DFT results

## diffusive transport of fluorine along the Σ3[1-10](112) symmetric tilt GB in rhodium (fcc)
RPBE results
remark: the same calculation in r2SCAN missed its lab check
activation enthalpy of diffusion in the [1-10] direction, including any defect formation enthalpy: 0.88 eV
activation enthalpy of diffusion in the [11-1] direction, including any defect formation enthalpy: 2.13 eV
change in diffusion activation energy from bulk to boundary (direction of lowest activation energy): -1.45 eV
activation energy in the easiest direction minus the bulk value, plus the segregation energy: -2.40 eV